Calculated properties

crystal & space group & functional & result \\
\hline
orthorhombic HfGa$_{2}$ & #65 & r²SCAN & ε$_{2}$ at 3 eV excluding the intraband (Drude) term 21; ε$_{2}$ at 5 eV excluding the intraband (Drude) term 10 \\
hexagonal TmMnGe & #189 & r²SCAN & ε$_{2}$ at 0.5 eV excluding the intraband (Drude) term 31; ε$_{2}$ at 0.75 eV excluding the intraband (Drude) term 26; ε$_{2}$ at 1 eV excluding the intraband (Drude) term 22; ε$_{2}$ at 1.25 eV excluding the intraband (Drude) term 17; ε$_{2}$ at 1.5 eV excluding the intraband (Drude) term 18; ε$_{2}$ at 2 eV excluding the intraband (Drude) term 19 \\
orthorhombic Pt$_{2}$TlSn & #59 & r²SCAN & ε$_{2}$ at 3 eV excluding the intraband (Drude) term 10; ε$_{2}$ at 5 eV excluding the intraband (Drude) term 7.9 \\
YPtSi3 & I4mm & r²SCAN & ε$_{2}$ at 0.5 eV excluding the intraband (Drude) term 66; ε$_{2}$ at 0.75 eV excluding the intraband (Drude) term 27; ε$_{2}$ at 1 eV excluding the intraband (Drude) term 21; ε$_{2}$ at 1.25 eV excluding the intraband (Drude) term 22; ε$_{2}$ at 1.5 eV excluding the intraband (Drude) term 27; ε$_{2}$ at 2 eV excluding the intraband (Drude) term 23 \\
La3YAu2 & Pmc21 & r²SCAN & ε$_{2}$ at 0.5 eV excluding the intraband (Drude) term 46; ε$_{2}$ at 0.75 eV excluding the intraband (Drude) term 39; ε$_{2}$ at 1 eV excluding the intraband (Drude) term 38; ε$_{2}$ at 1.25 eV excluding the intraband (Drude) term 34; ε$_{2}$ at 1.5 eV excluding the intraband (Drude) term 30; ε$_{2}$ at 2 eV excluding the intraband (Drude) term 20 \\
Mg5Cu3 & P4/mmm & r²SCAN & ε$_{2}$ at 3 eV excluding the intraband (Drude) term 5.1; ε$_{2}$ at 5 eV excluding the intraband (Drude) term 2.2 \\
tetragonal SnBiSb$_{2}$ & #123 & r2SCAN+rVV10 & ε$_{2}$ at 3 eV excluding the intraband (Drude) term 2.9; ε$_{2}$ at 5 eV excluding the intraband (Drude) term 0.86 \\
orthorhombic Ba$_{2}$AgGeSi$_{2}$ & #69 & r²SCAN & ε$_{2}$ at 0.5 eV excluding the intraband (Drude) term 7.2; ε$_{2}$ at 0.75 eV excluding the intraband (Drude) term 11; ε$_{2}$ at 1 eV excluding the intraband (Drude) term 22; ε$_{2}$ at 1.25 eV excluding the intraband (Drude) term 12; ε$_{2}$ at 1.5 eV excluding the intraband (Drude) term 11; ε$_{2}$ at 2 eV excluding the intraband (Drude) term 14 \\
tetragonal CaPd$_{2}$Ge$_{2}$ & #139 & r²SCAN & ε$_{2}$ at 0.5 eV excluding the intraband (Drude) term 49; ε$_{2}$ at 0.75 eV excluding the intraband (Drude) term 34; ε$_{2}$ at 1 eV excluding the intraband (Drude) term 20; ε$_{2}$ at 1.25 eV excluding the intraband (Drude) term 16; ε$_{2}$ at 1.5 eV excluding the intraband (Drude) term 13; ε$_{2}$ at 2 eV excluding the intraband (Drude) term 10 \\
Ta5Mo4 & P-3m1 & r²SCAN & ε$_{2}$ at 3 eV excluding the intraband (Drude) term 20; ε$_{2}$ at 5 eV excluding the intraband (Drude) term 18 \\
cubic AgCu$_{3}$Co$_{4}$O$_{12}$ & #204 & r2SCAN+U & ε$_{2}$ at 3 eV excluding the intraband (Drude) term 9.7; ε$_{2}$ at 5 eV excluding the intraband (Drude) term 5.7 \\
SrLaIn2 & P4/mmm & r²SCAN & ε$_{2}$ at 0.5 eV excluding the intraband (Drude) term 38; ε$_{2}$ at 0.75 eV excluding the intraband (Drude) term 16; ε$_{2}$ at 1 eV excluding the intraband (Drude) term 19; ε$_{2}$ at 1.25 eV excluding the intraband (Drude) term 25; ε$_{2}$ at 1.5 eV excluding the intraband (Drude) term 25; ε$_{2}$ at 2 eV excluding the intraband (Drude) term 23 \\
orthorhombic Hf$_{4}$NiC$_{2}$ & #63 & r²SCAN & ε$_{2}$ at 0.5 eV excluding the intraband (Drude) term 36; ε$_{2}$ at 0.75 eV excluding the intraband (Drude) term 39; ε$_{2}$ at 1 eV excluding the intraband (Drude) term 27; ε$_{2}$ at 1.25 eV excluding the intraband (Drude) term 25; ε$_{2}$ at 1.5 eV excluding the intraband (Drude) term 22; ε$_{2}$ at 2 eV excluding the intraband (Drude) term 14 \\
Mg3Ni9C2P & P-3m1 & r²SCAN & ε$_{2}$ at 0.5 eV excluding the intraband (Drude) term 66; ε$_{2}$ at 0.75 eV excluding the intraband (Drude) term 42; ε$_{2}$ at 1 eV excluding the intraband (Drude) term 38; ε$_{2}$ at 1.25 eV excluding the intraband (Drude) term 31; ε$_{2}$ at 1.5 eV excluding the intraband (Drude) term 20; ε$_{2}$ at 2 eV excluding the intraband (Drude) term 14 \\
tetragonal LaAg$_{2}$Sn$_{2}$ & #129 & r²SCAN & ε$_{2}$ at 0.5 eV excluding the intraband (Drude) term 50; ε$_{2}$ at 0.75 eV excluding the intraband (Drude) term 26; ε$_{2}$ at 1 eV excluding the intraband (Drude) term 23; ε$_{2}$ at 1.25 eV excluding the intraband (Drude) term 25; ε$_{2}$ at 1.5 eV excluding the intraband (Drude) term 23; ε$_{2}$ at 2 eV excluding the intraband (Drude) term 19 \\
cubic NiBi$_{3}$ & #204 & r2SCAN+rVV10 & ε$_{2}$ at 3 eV excluding the intraband (Drude) term 16; ε$_{2}$ at 5 eV excluding the intraband (Drude) term 5.4 \\
orthorhombic AuSn & #70 & r²SCAN & ε$_{2}$ at 3 eV excluding the intraband (Drude) term 7.5; ε$_{2}$ at 5 eV excluding the intraband (Drude) term 3.7 \\
rhombohedral SrMgAu$_{2}$ & #166 & r²SCAN & ε$_{2}$ at 3 eV excluding the intraband (Drude) term 3.7; ε$_{2}$ at 5 eV excluding the intraband (Drude) term 4.1 \\
monoclinic La$_{2}$Mg$_{3}$Ni$_{2}$Al & #8 & r²SCAN & ε$_{2}$ at 3 eV excluding the intraband (Drude) term 11; ε$_{2}$ at 5 eV excluding the intraband (Drude) term 5.0 \\
orthorhombic LaMg$_{2}$Cu & #63 & r²SCAN & ε$_{2}$ at 3 eV excluding the intraband (Drude) term 5.8; ε$_{2}$ at 5 eV excluding the intraband (Drude) term 5.5 \\
PuTe2 & P4/nmm & r2SCAN+rVV10 & ε$_{2}$ at 0.5 eV excluding the intraband (Drude) term 26; ε$_{2}$ at 0.75 eV excluding the intraband (Drude) term 12; ε$_{2}$ at 1 eV excluding the intraband (Drude) term 12; ε$_{2}$ at 1.25 eV excluding the intraband (Drude) term 11; ε$_{2}$ at 1.5 eV excluding the intraband (Drude) term 8.1; ε$_{2}$ at 2 eV excluding the intraband (Drude) term 5.4 \\
tetragonal HoTiGe & #129 & r²SCAN & ε$_{2}$ at 0.5 eV excluding the intraband (Drude) term 17; ε$_{2}$ at 0.75 eV excluding the intraband (Drude) term 16; ε$_{2}$ at 1 eV excluding the intraband (Drude) term 17; ε$_{2}$ at 1.25 eV excluding the intraband (Drude) term 22; ε$_{2}$ at 1.5 eV excluding the intraband (Drude) term 18; ε$_{2}$ at 2 eV excluding the intraband (Drude) term 18 \\
hexagonal Zr$_{4}$SnC$_{2}$Te & #187 & r²SCAN & ε$_{2}$ at 3 eV excluding the intraband (Drude) term 12; ε$_{2}$ at 5 eV excluding the intraband (Drude) term 11 \\
cubic Ag$_{5}$Zn$_{8}$ & #217 & r²SCAN & ε$_{2}$ at 0.5 eV excluding the intraband (Drude) term 23; ε$_{2}$ at 0.75 eV excluding the intraband (Drude) term 27; ε$_{2}$ at 1 eV excluding the intraband (Drude) term 48; ε$_{2}$ at 1.25 eV excluding the intraband (Drude) term 79; ε$_{2}$ at 1.5 eV excluding the intraband (Drude) term 53; ε$_{2}$ at 2 eV excluding the intraband (Drude) term 28 \\